DFT-HSE06 run on Ta [Im-3m], Y substituting for Ta, 1 in 32 finished: N(E) within ~0.4 eV of EF = 1.075 states/eV per atom
DFT-r2SCAN run on CrRuIr6 [P4/mmm], Co substituting for Ru, 1 in 4 finished: N(E) within ~0.4 eV of EF = 0.867 states/eV per atom, spin polarization P close to the Fermi level = 9.91 %, maximum atom-resolved spin moment = 2.466 μ_B
DFT-PBEsol run on Ta₄CN [C2/m], neutral hydrogen in an interstitial position (Hᵢ), supercell size: 36 atoms finished: N(E) within ~0.4 eV of EF = 0.356 states/eV per atom
DFT-PBEsol run on CrTi2ZrN4 [I4/mmm] finished: N(E) within ~0.4 eV of EF = 0.467 states/eV per atom, spin polarization P close to the Fermi level = 13.36 %, maximum atom-resolved spin moment = 2.032 μ_B